Computed values

Task: estimate the transition-state theory with Eckart tunneling on PW6B95-D3(BJ)//ωB97X-D3(BJ) result for the gas-phase proton-transfer reaction Nb(CH3)3Cl2 + HI → Nb(CH3)3ClI + HCl (remark: the same calculation in ωB97M-V missed its lab check on rates).
Answer: log₁₀ of the rate coefficient in cm³ molecule⁻¹ s⁻¹ at 100 °C in the high-pressure limit -21.3, log₁₀ of the rate coefficient in cm³ molecule⁻¹ s⁻¹ at 200 °C in the high-pressure limit -19.6, log₁₀ of the rate coefficient in cm³ molecule⁻¹ s⁻¹ at 300 °C in the high-pressure limit -18.5 and log₁₀ of the rate coefficient in cm³ molecule⁻¹ s⁻¹ at 400 °C in the high-pressure limit -17.7

Q: What does transition-state theory with Eckart tunneling on ωB97M-V//ωB97X-D3(BJ) give for gas-phase ligand exchange between Ga(CH3)3 and BBr3 to form Ga(CH3)2Br and BBr2CH3 (remark: not checked against measurements)?
A: The log₁₀ of the rate coefficient in cm³ molecule⁻¹ s⁻¹ at 100 °C in the high-pressure limit is -18.1, the log₁₀ of the rate coefficient in cm³ molecule⁻¹ s⁻¹ at 200 °C in the high-pressure limit is -17.4, the log₁₀ of the rate coefficient in cm³ molecule⁻¹ s⁻¹ at 300 °C in the high-pressure limit is -16.9 and the log₁₀ of the rate coefficient in cm³ molecule⁻¹ s⁻¹ at 400 °C in the high-pressure limit is -16.6.

Q: What does transition-state theory with Eckart tunneling on r²SCAN-D4//ωB97X-D3(BJ) give for the gas-phase ligand exchange Al(CH3)2Cl + SiH(CH3)3 → AlH(CH3)2 + SiCl(CH3)3 (remark: not checked against measurements)?
A: The log₁₀ of the rate coefficient in cm³ molecule⁻¹ s⁻¹ at 100 °C in the high-pressure limit is -24.1, the log₁₀ of the rate coefficient in cm³ molecule⁻¹ s⁻¹ at 200 °C in the high-pressure limit is -22.3, the log₁₀ of the rate coefficient in cm³ molecule⁻¹ s⁻¹ at 300 °C in the high-pressure limit is -21.0 and the log₁₀ of the rate coefficient in cm³ molecule⁻¹ s⁻¹ at 400 °C in the high-pressure limit is -20.1.

Q: What does transition-state theory with Eckart tunneling on r²SCAN-D4//ωB97X-D3(BJ) give for the gas-phase abstraction W((CH3)3CN)2(N(CH3)2)2 + CH3 → W((CH3)3CN)2(CH3NCH2)(N(CH3)2) + CH4 (remark: not checked against measurements)?
A: The log₁₀ of the rate coefficient in cm³ molecule⁻¹ s⁻¹ at 100 °C in the high-pressure limit is -15.5, the log₁₀ of the rate coefficient in cm³ molecule⁻¹ s⁻¹ at 200 °C in the high-pressure limit is -15.2, the log₁₀ of the rate coefficient in cm³ molecule⁻¹ s⁻¹ at 300 °C in the high-pressure limit is -14.9 and the log₁₀ of the rate coefficient in cm³ molecule⁻¹ s⁻¹ at 400 °C in the high-pressure limit is -14.6.

Task: estimate the transition-state theory with Eckart tunneling on ωB97M-V//ωB97X-D3(BJ) result for gas-phase ligand exchange between CuCl and GeH4 to form CuH and GeH3Cl (remark: not checked against measurements).
Answer: log₁₀ of the rate coefficient in cm³ molecule⁻¹ s⁻¹ at 100 °C in the high-pressure limit -16.9, log₁₀ of the rate coefficient in cm³ molecule⁻¹ s⁻¹ at 200 °C in the high-pressure limit -15.5, log₁₀ of the rate coefficient in cm³ molecule⁻¹ s⁻¹ at 300 °C in the high-pressure limit -14.7 and log₁₀ of the rate coefficient in cm³ molecule⁻¹ s⁻¹ at 400 °C in the high-pressure limit -14.3

Task: estimate the transition-state theory with Eckart tunneling on r²SCAN-D4//ωB97X-D3(BJ) result for SiH(N(CH3)2)3(g) + SiH2Cl2(g) → SiCl(N(CH3)2)3(g) + SiH3Cl(g) (remark: not checked against measurements; part of the path wasn't followed, so the barrier may be higher).
Answer: log₁₀ of the rate coefficient in cm³ molecule⁻¹ s⁻¹ at 100 °C in the high-pressure limit -32.3, log₁₀ of the rate coefficient in cm³ molecule⁻¹ s⁻¹ at 200 °C in the high-pressure limit -28.8, log₁₀ of the rate coefficient in cm³ molecule⁻¹ s⁻¹ at 300 °C in the high-pressure limit -26.4 and log₁₀ of the rate coefficient in cm³ molecule⁻¹ s⁻¹ at 400 °C in the high-pressure limit -24.7

Q: What does transition-state theory with Eckart tunneling on PBE0-D3(BJ)//ωB97X-D3(BJ) give for the gas-phase protolysis Ir(Me-amd)(CO)2 + HCl → IrCl(CO)2 + HMe-amd (HMe-amd: N,N'-dimethylacetamidine, Me-amd: N,N'-dimethylacetamidinate) (remark: the same calculation in ωB97M-V missed its lab check on rates; overstated, as the saddle lies below the reactants; the pair may be trapped as a complex)?
A: The log₁₀ of the rate coefficient in cm³ molecule⁻¹ s⁻¹ at 100 °C in the high-pressure limit is -16.3, the log₁₀ of the rate coefficient in cm³ molecule⁻¹ s⁻¹ at 200 °C in the high-pressure limit is -14.4, the log₁₀ of the rate coefficient in cm³ molecule⁻¹ s⁻¹ at 300 °C in the high-pressure limit is -14.0 and the log₁₀ of the rate coefficient in cm³ molecule⁻¹ s⁻¹ at 400 °C in the high-pressure limit is -13.9.

Task: estimate the transition-state theory with Eckart tunneling on r²SCAN-D4//ωB97X-D3(BJ) result for the gas-phase ligand exchange InF3 + SiCl4 → InClF2 + SiCl3F (remark: not checked against measurements; part of the path wasn't followed, so the barrier may be higher; overstated, as the saddle lies below the reactants).
Answer: log₁₀ of the rate coefficient in cm³ molecule⁻¹ s⁻¹ at 100 °C in the high-pressure limit -11.0, log₁₀ of the rate coefficient in cm³ molecule⁻¹ s⁻¹ at 200 °C in the high-pressure limit -11.7, log₁₀ of the rate coefficient in cm³ molecule⁻¹ s⁻¹ at 300 °C in the high-pressure limit -12.1 and log₁₀ of the rate coefficient in cm³ molecule⁻¹ s⁻¹ at 400 °C in the high-pressure limit -12.4

Task: estimate the transition-state theory with Eckart tunneling on PBE0-D3(BJ)//ωB97X-D3(BJ) result for the gas-phase ligand exchange SiCl(CH3)3 + SiCl(CH3)3 → SiCl2(CH3)2 + Si(CH3)4 (remark: not checked against measurements; one step's saddle wasn't found in DFT).
Answer: log₁₀ of the rate coefficient in cm³ molecule⁻¹ s⁻¹ at 100 °C in the high-pressure limit -46.0, log₁₀ of the rate coefficient in cm³ molecule⁻¹ s⁻¹ at 200 °C in the high-pressure limit -39.5, log₁₀ of the rate coefficient in cm³ molecule⁻¹ s⁻¹ at 300 °C in the high-pressure limit -35.3 and log₁₀ of the rate coefficient in cm³ molecule⁻¹ s⁻¹ at 400 °C in the high-pressure limit -32.3

Q: What does transition-state theory with Eckart tunneling on PW6B95-D3(BJ)//ωB97X-D3(BJ) give for the formation of RuH2(SiH2Cl)Cl(PF3)3 from RuH2(PF3)3 and SiH2Cl2 by gas-phase oxidative addition (remark: the same calculation in ωB97M-V missed its lab check on rates; overstated, as the saddle lies below the reactants; may be far slower at low pressure)?
A: The log₁₀ of the rate coefficient in cm³ molecule⁻¹ s⁻¹ at 100 °C in the high-pressure limit is -12.8, the log₁₀ of the rate coefficient in cm³ molecule⁻¹ s⁻¹ at 200 °C in the high-pressure limit is -13.6, the log₁₀ of the rate coefficient in cm³ molecule⁻¹ s⁻¹ at 300 °C in the high-pressure limit is -14.1 and the log₁₀ of the rate coefficient in cm³ molecule⁻¹ s⁻¹ at 400 °C in the high-pressure limit is -14.4.

Task: estimate the transition-state theory with Eckart tunneling on r²SCAN-D4//ωB97X-D3(BJ) result for gas-phase ligand exchange between TaH2(CH3)Cl2 and SiH4 to form TaH3Cl2 and SiH3CH3 (remark: not checked against measurements).
Answer: log₁₀ of the rate coefficient in cm³ molecule⁻¹ s⁻¹ at 100 °C in the high-pressure limit -26.8, log₁₀ of the rate coefficient in cm³ molecule⁻¹ s⁻¹ at 200 °C in the high-pressure limit -24.1, log₁₀ of the rate coefficient in cm³ molecule⁻¹ s⁻¹ at 300 °C in the high-pressure limit -22.3 and log₁₀ of the rate coefficient in cm³ molecule⁻¹ s⁻¹ at 400 °C in the high-pressure limit -21.0

Q: What does transition-state theory with Eckart tunneling on PBE0-D3(BJ)//ωB97X-D3(BJ) give for GeH4 + CF3 → GeH3 + CHF3 (abstraction, gas phase)?
A: The log₁₀ of the rate coefficient in cm³ molecule⁻¹ s⁻¹ at 100 °C in the high-pressure limit is -12.7, the log₁₀ of the rate coefficient in cm³ molecule⁻¹ s⁻¹ at 200 °C in the high-pressure limit is -12.6, the log₁₀ of the rate coefficient in cm³ molecule⁻¹ s⁻¹ at 300 °C in the high-pressure limit is -12.5 and the log₁₀ of the rate coefficient in cm³ molecule⁻¹ s⁻¹ at 400 °C in the high-pressure limit is -12.4.

Q: What does transition-state theory with Eckart tunneling on ωB97M-V//ωB97X-D3(BJ) give for the gas-phase proton-transfer reaction Mo(OH)2Cl2 + H2O → Mo(OH)3Cl + HCl (remark: this method missed its lab check on rates; overstated, as the saddle lies below the reactants)?
A: The log₁₀ of the rate coefficient in cm³ molecule⁻¹ s⁻¹ at 100 °C in the high-pressure limit is -13.7, the log₁₀ of the rate coefficient in cm³ molecule⁻¹ s⁻¹ at 200 °C in the high-pressure limit is -13.4, the log₁₀ of the rate coefficient in cm³ molecule⁻¹ s⁻¹ at 300 °C in the high-pressure limit is -13.4 and the log₁₀ of the rate coefficient in cm³ molecule⁻¹ s⁻¹ at 400 °C in the high-pressure limit is -13.4.

Q: What does transition-state theory with Eckart tunneling on PBE0-D3(BJ)//ωB97X-D3(BJ) give for the gas-phase abstraction Sc(acac)3 + OH → Sc(CH3C(O)CHC(CH2)O)(acac)2 + H2O (acac: acetylacetonate) (remark: not checked against measurements; overstated, as the saddle lies below the reactants)?
A: The log₁₀ of the rate coefficient in cm³ molecule⁻¹ s⁻¹ at 100 °C in the high-pressure limit is -10.1, the log₁₀ of the rate coefficient in cm³ molecule⁻¹ s⁻¹ at 200 °C in the high-pressure limit is -10.7, the log₁₀ of the rate coefficient in cm³ molecule⁻¹ s⁻¹ at 300 °C in the high-pressure limit is -11.1 and the log₁₀ of the rate coefficient in cm³ molecule⁻¹ s⁻¹ at 400 °C in the high-pressure limit is -11.3.

Q: What does transition-state theory with Eckart tunneling on PBE0-D3(BJ)//ωB97X-D3(BJ) give for the gas-phase abstraction Hf(N(CH3)2)3Cp + CH3 → Hf(CH3NCH2)(N(CH3)2)2Cp + CH4 (remark: not checked against measurements)?
A: The log₁₀ of the rate coefficient in cm³ molecule⁻¹ s⁻¹ at 100 °C in the high-pressure limit is -15.4, the log₁₀ of the rate coefficient in cm³ molecule⁻¹ s⁻¹ at 200 °C in the high-pressure limit is -15.0, the log₁₀ of the rate coefficient in cm³ molecule⁻¹ s⁻¹ at 300 °C in the high-pressure limit is -14.8 and the log₁₀ of the rate coefficient in cm³ molecule⁻¹ s⁻¹ at 400 °C in the high-pressure limit is -14.5.

Q: What does transition-state theory with Eckart tunneling on PBE0-D3(BJ)//ωB97X-D3(BJ) give for the gas-phase protolysis MnCp2 + HBr → MnCpBr + CpH (remark: the same calculation in ωB97M-V missed its lab check on rates; a ground state's spin is unsure)?
A: The log₁₀ of the rate coefficient in cm³ molecule⁻¹ s⁻¹ at 100 °C in the high-pressure limit is -13.5, the log₁₀ of the rate coefficient in cm³ molecule⁻¹ s⁻¹ at 200 °C in the high-pressure limit is -13.4, the log₁₀ of the rate coefficient in cm³ molecule⁻¹ s⁻¹ at 300 °C in the high-pressure limit is -13.3 and the log₁₀ of the rate coefficient in cm³ molecule⁻¹ s⁻¹ at 400 °C in the high-pressure limit is -13.2.

Task: estimate the transition-state theory with Eckart tunneling on CCSD(T)//ωB97X-D3(BJ) result for the gas-phase silylation RuCl4 + SiH2Cl2 → Ru(SiHCl2)Cl3 + HCl (remark: not checked against measurements; a ground state's spin is unsure; part of the path wasn't followed, so the barrier may be higher; needs a change of spin, so may be far slower; a path in another spin may be far faster; its basis overbinds saddles with such heavy atoms, so the barrier is probably too low).
Answer: log10 k_HPL (singlet pathway, T = 100 °C, k in cm³/molecule/s) -23.4, log10 k_HPL (singlet pathway, T = 200 °C, k in cm³/molecule/s) -21.5, log10 k_HPL (singlet pathway, T = 300 °C, k in cm³/molecule/s) -20.2 and log10 k_HPL (singlet pathway, T = 400 °C, k in cm³/molecule/s) -19.2

Q: What does transition-state theory with Eckart tunneling on ωB97M-V//ωB97X-D3(BJ) give for the gas-phase protolysis TiCpCl3 + N2H4 → Ti(NH2NH)Cl3 + CpH (remark: this method missed its lab check on rates)?
A: The log₁₀ of the rate coefficient in cm³ molecule⁻¹ s⁻¹ at 100 °C in the high-pressure limit is -29.2, the log₁₀ of the rate coefficient in cm³ molecule⁻¹ s⁻¹ at 200 °C in the high-pressure limit is -26.4, the log₁₀ of the rate coefficient in cm³ molecule⁻¹ s⁻¹ at 300 °C in the high-pressure limit is -24.5 and the log₁₀ of the rate coefficient in cm³ molecule⁻¹ s⁻¹ at 400 °C in the high-pressure limit is -23.1.

Task: estimate the transition-state theory with Eckart tunneling on PW6B95-D3(BJ)//ωB97X-D3(BJ) result for the gas-phase protolysis Ti(NH2)3F + NH3 → Ti(NH2)4 + HF (remark: the same calculation in ωB97M-V missed its lab check on rates).
Answer: log₁₀ of the rate coefficient in cm³ molecule⁻¹ s⁻¹ at 100 °C in the high-pressure limit -25.9, log₁₀ of the rate coefficient in cm³ molecule⁻¹ s⁻¹ at 200 °C in the high-pressure limit -22.6, log₁₀ of the rate coefficient in cm³ molecule⁻¹ s⁻¹ at 300 °C in the high-pressure limit -20.9 and log₁₀ of the rate coefficient in cm³ molecule⁻¹ s⁻¹ at 400 °C in the high-pressure limit -19.7

Task: estimate the transition-state theory with Eckart tunneling on PW6B95-D3(BJ)//ωB97X-D3(BJ) result for the vapor-phase conversion of Nb(CH3)3Cl2 to Nb(N(CH3)2)(CH3)2Cl2 by ligand exchange with SiH3N(CH3)2 (byproduct SiH3CH3) (remark: not checked against measurements).
Answer: log₁₀ of the rate coefficient in cm³ molecule⁻¹ s⁻¹ at 100 °C in the high-pressure limit -27.9, log₁₀ of the rate coefficient in cm³ molecule⁻¹ s⁻¹ at 200 °C in the high-pressure limit -25.6, log₁₀ of the rate coefficient in cm³ molecule⁻¹ s⁻¹ at 300 °C in the high-pressure limit -24.1 and log₁₀ of the rate coefficient in cm³ molecule⁻¹ s⁻¹ at 400 °C in the high-pressure limit -23.0

Q: What does transition-state theory with Eckart tunneling on PW6B95-D3(BJ)//ωB97X-D3(BJ) give for the gas-phase proton-transfer reaction SiCl(CH3)3 + CH3SH → Si(CH3)3(SCH3) + HCl (remark: the same calculation in ωB97M-V missed its lab check on rates)?
A: The log₁₀ of the rate coefficient in cm³ molecule⁻¹ s⁻¹ at 100 °C in the high-pressure limit is -33.6, the log₁₀ of the rate coefficient in cm³ molecule⁻¹ s⁻¹ at 200 °C in the high-pressure limit is -29.6, the log₁₀ of the rate coefficient in cm³ molecule⁻¹ s⁻¹ at 300 °C in the high-pressure limit is -27.0 and the log₁₀ of the rate coefficient in cm³ molecule⁻¹ s⁻¹ at 400 °C in the high-pressure limit is -25.1.

Task: estimate the transition-state theory with Eckart tunneling on PW6B95-D3(BJ)//ωB97X-D3(BJ) result for the gas-phase proton-transfer reaction Al(C2H5)(CH3O)2 + CH3OH → Al(CH3O)3 + C2H6 (remark: the same calculation in ωB97M-V missed its lab check on rates; overstated, as the saddle lies below the reactants).
Answer: log₁₀ of the rate coefficient in cm³ molecule⁻¹ s⁻¹ at 100 °C in the high-pressure limit -13.4, log₁₀ of the rate coefficient in cm³ molecule⁻¹ s⁻¹ at 200 °C in the high-pressure limit -13.7, log₁₀ of the rate coefficient in cm³ molecule⁻¹ s⁻¹ at 300 °C in the high-pressure limit -13.8 and log₁₀ of the rate coefficient in cm³ molecule⁻¹ s⁻¹ at 400 °C in the high-pressure limit -13.9

Task: estimate the transition-state theory with Eckart tunneling on r²SCAN-D4//ωB97X-D3(BJ) result for gas-phase ligand exchange between Si(OCH3)4 and GeH4 to form SiH(OCH3)3 and GeH3OCH3 (remark: not checked against measurements).
Answer: log₁₀ of the rate coefficient in cm³ molecule⁻¹ s⁻¹ at 100 °C in the high-pressure limit -36.1, log₁₀ of the rate coefficient in cm³ molecule⁻¹ s⁻¹ at 200 °C in the high-pressure limit -31.5, log₁₀ of the rate coefficient in cm³ molecule⁻¹ s⁻¹ at 300 °C in the high-pressure limit -28.4 and log₁₀ of the rate coefficient in cm³ molecule⁻¹ s⁻¹ at 400 °C in the high-pressure limit -26.3

Q: What does transition-state theory with Eckart tunneling on r²SCAN-D4//ωB97X-D3(BJ) give for the gas-phase proton-transfer reaction W(OH)Cl4 + H2O → W(OH)2Cl3 + HCl (remark: the same calculation in ωB97M-V missed its lab check on rates; strong spin-orbit coupling is left out)?
A: The log₁₀ of the rate coefficient in cm³ molecule⁻¹ s⁻¹ at 100 °C in the high-pressure limit is -13.1, the log₁₀ of the rate coefficient in cm³ molecule⁻¹ s⁻¹ at 200 °C in the high-pressure limit is -13.2, the log₁₀ of the rate coefficient in cm³ molecule⁻¹ s⁻¹ at 300 °C in the high-pressure limit is -13.3 and the log₁₀ of the rate coefficient in cm³ molecule⁻¹ s⁻¹ at 400 °C in the high-pressure limit is -13.3.